DFT results

## (10-10) wurtzite SiGe surface in P6_3mc, H-capped slab of thickness 10.2 Å
GGA-PBE results
ionization energy: 4.42 eV